DFT results

When Cu₂GeHgSSe₃ (space group No. 8) is calculated with CAM-B3LYP, the theoretical smallest direct gap is 3.178 eV. We ran r2SCAN on Ag₂Sb (space group No. 15) (remark: without LO-TO splitting) and found that its highest zone-center phonon is 131 cm⁻¹.